First-principles data

r²SCAN predicts that substitutional Y solute on the Ru site at the (0001) deformation fault (I2) in ruthenium (Ru) (space group P63/mmc) (remark: not checked against measurements; the reference site may not be converged) has an E_seg at the site nearest the fault plane, negative for binding of -1.027 eV.
B2GP-PLYP-D3(BJ)//ωB97X-D3(BJ) gives the dissociative attachment of a free electron to NbI4 (gas phase, products NbI3⁻ and I) (remark: not checked against measurements) a thermodynamic threshold (T = 0 K) of 0.74 eV.
B2GP-PLYP-D3(BJ)//ωB97X-D3(BJ) predicts that gaseous AlMe(NMe3) (name: methyl(trimethylamine)aluminium) (remark: not checked against measurements) has a first vertical ionization energy of 6.22 eV and an adiabatic ionization energy (AIE) of 5.85 eV.
r²SCAN on r²SCAN+rVV10 geometries predicts that an isolated slab with 6 metal-atom layers built from bulk ferroelectric Pca21 Hf0.5Zr0.5O2 in the (001) orientation (polar axis c, Hf and Zr in alternate planes, with 2 × (OH⁻ added on the positive face and H⁺ added on the negative face) per 26 Å² cell, faces named by its polarization as cut) (remark: not checked against measurements) has a ΔE_bulk of the parent phase relative to the m-phase (P21/c) of 55.3 meV per cation.
PBE0-D3(BJ)//ωB97X-D3(BJ) predicts that the gas-phase dissociative electron attachment e⁻ + GaMe(OAc) → Ga(OAc)⁻ + CH3 (remark: not checked against measurements) has a thermodynamic threshold (T = 0 K) of 1.01 eV.
PBEsol on r²SCAN+rVV10 geometries gives Al-doped rutile TiO2 with 1 Al replacing Ti and 1 interstitial Li per 16 formula units (lowest arrangement found, stress-free, space group Cm, the ideal rutile cell's axes a ≤ b) (remark: this method missed its lab check; the rutile cell can't hold a distortion that may lower it) an electronic dielectric constant along a of 6.59, a clamped-ion permittivity along the b axis of 6.60 and a high-frequency dielectric constant along c of 8.00.
PBEsol ΔSCF on r²SCAN+rVV10 geometries gives an O atom (in C3H9OSi; bonded to Si, and to Si of the surface) of reacted SiMe3(OMe) (split into C3H9OSi (on Si) and CH3 (on Si)) on bare Si(100), with buckled dimers (p(2×2)) (coverage 0.85 per nm²) (remark: its lab check passed, but had no case like this; other products may be lower) an O 1s core ionization energy (relative to the vacuum level of the surface with no adsorbate, calibrated using one experimental peak) of 536.36 eV.
RPBE ΔSCF on r²SCAN+rVV10 geometries predicts that a surface Ti atom (bonded to 8 Si, and to N of the adsorbate; 0.1 Å above the adsorbate-free surface's top heavy atom; one of 2 alike) beside intact adsorbed Hf(NMe2)4 on clean C54 TiSi2(001) surface (coverage 0.64 per nm²) (remark: its lab check passed, but had no case like this; the thin slab distorts; the surface is metastable, as it has a lower form) has a Ti 2p3/2 CLS relative to the substrate component of 0.77 eV.
rev-vdW-DF2 predicts that Al(CH2CHCH2)Cl2 on the Al/Ir-terminated (110) surface of IrAl has a ΔZPE of adsorption of 0.03 eV, a Bader net charge Q_ads of -0.05 e, a work function shift on adsorption at 1 adsorbate per 1.02 nm² of 0.19 eV and a highest unscaled harmonic adsorbate frequency ω_max of 3059 1/cm.
r²SCAN+rVV10 gives a C atom (in C4H12N2Sn; bonded to 3 H and N; C-N 1.46 Å; one of 3 alike) of the adsorbed product of the step O-Sn(NMe2)3* + H → O-Sn(NMe2)2* + HNMe2 (earlier: Sn(NMe2)4 binds at O-H and loses NMe2 as HNMe2) on α-cristobalite SiO2(101) slab with single (Q3) silanols at a coverage of 4.9 nm⁻² (coverage 0.61 per nm²) (remark: the product may have lower forms) a shortest C–H bond length of 1.09 angstrom, a largest bond length d(C–H) of 1.10 angstrom and a height above the topmost non-hydrogen atom of the adsorbate-free surface of 3.0 angstrom.
rev-vdW-DF2 predicts that Al(C2H5)2(CH3)(a) → Al(C2H5)(CH3)(a) + C2H5(a) at the Al-terminated Al3Ta(110) surface has an Al-C bond length in the transition state (breaking bond) of 3.40 angstrom, a transition-state imaginary-mode wavenumber with immobile slab atoms, sign dropped of 45 1/cm, a net charge on the adsorbate at the saddle point (Bader partitioning) of -0.83 e and a ΔE_ZPE‡ for the forward reaction of -0.03 eV.
r²SCAN predicts that a complex of a carbon dopant on an oxygen site and a nitrogen dopant on an oxygen site (C_O–N_O) in m-hafnium oxide (in its lowest form at each charge) (remark: not checked against measurements) has an Ω_rel for q = +3 with E_F at the valence-band maximum of 3.4 Å³, a relaxation volume ΔV_rel of the +3 charge state, Fermi energy at the conduction band edge of 6.1 Å³, a strain derivative of the defect formation energy, dE_f/dε, for biaxial tension in the (001) plane, q = +3, E_F at the VBM of -75 meV/% and a first derivative of the defect formation energy with respect to tensile strain, [100] uniaxial stress, q = +3, Fermi level pinned at the top of the valence band of 40 meV/%.